Calculated properties

Task: estimate the PBEsol result for polar orthorhombic (Pca21) ZrO₂ with N on 1.56% of the anion sites and H on 1.56% of the anion sites (stress-free, Zr32O62NH cell, single domain, axis 1 the long one and 3 along the polarization as counted from fluorite) (remark: not checked against measurements).
Answer: piezoelectric strain coefficient d33 -2.0 pm/V, piezoelectric strain coefficient d31 -2.0 pm/V, piezoelectric strain coefficient d32 -3.1 pm/V, piezoelectric strain coefficient d15 -2.9 pm/V, piezoelectric strain coefficient d24 9.1 pm/V and d33,f (clamped film, along c) -3.71 pm/V

Q: What does r2SCAN+rVV10 give for the band of the rock of CH2 bonded to two C (the lower in wavenumber of 2 such; one mode per cell) at the reacting site after the step Ru(chd)(CO)3 → Ru(chd)(CO)2* + CO (chd = 1,3-cyclohexadiene) on α-cristobalite SiO2(101) with 4.9 single silanols per nm² (1.6 nm² cell) (remark: not checked against measurements; the product may have lower forms)?
A: The surface-normal component of the infrared intensity per cell is 1.1 km/mol.

Q: What does HSE06+rVV10 on r2SCAN+rVV10 geometries give for one Y atom on free-standing monolayer 1H-MoSe2 with two neighbouring empty Se columns (remark: the same calculation in r2SCAN+rVV10 missed its lab check)?
A: The −ΔE_ads at the most stable site, relative to the free atom is 6.52 eV and the relative energy of the deepest site (zero: adatom on pristine sheet) is -4.44 eV.

Task: estimate the r2SCAN on HSE06 geometries result for an Os dopant on a Ti site (Os(Ti)) in rutile (titanium dioxide) (charge +3, spin 1/2, about D2h symmetry, nucleus: Ti with 6 O at 1.85 to 2.07 Å, 3.07 Å from the atom with the most spin, mean of 2 alike) (remark: hardly checked against measurements for such a metal; in a test radical the isotropic part was over 25% off the all-electron value).
Answer: isotropic part of the ⁴⁷Ti hyperfine tensor -14.1 MHz and ⁴⁷Ti anisotropic hyperfine coupling b (A∥ = a + 2b) -1.62 MHz

Task: estimate the rev-vdW-DF2 result for atomic Cl on Ni₂Si(100) (δ phase, axes b < a < c, Ni-terminated) precovered with 15.3 Si per square nanometre (1.05 nm² cell).
Answer: adsorbate net charge from Bader charge analysis -0.74 e, ΔWF on adsorption 0.24 eV and highest harmonic vibrational frequency of the adsorbate 292 cm^-1

Q: What does ωB97M-V without VV10//ωB97X-D3(BJ) give for gaseous ScCl2(NiPr2) (name: dichloro(diisopropylamido)scandium)?
A: The total dipole moment is 4.53 D.

Q: What does HSE06 give for vacant O site in low-density amorphous InGaZnO₄ (mass density 5.24 g/cm³) (Fermi level at the conduction band minimum, against ½O2) (remark: a learned potential made the glass; not checked against measurements)?
A: The sample-to-sample standard deviation of E_form at the most favourable site, charge state +2 is 0.28 eV.

Q: What does ωB97M-V without VV10//ωB97X-D3(BJ) give for gaseous MnCp(CO)(CNMe) (name: carbonyl(cyclopentadienyl)(methyl isocyanide)manganese) (remark: a ground state's spin is unsure)?
A: The total dipole moment is 5.71 D.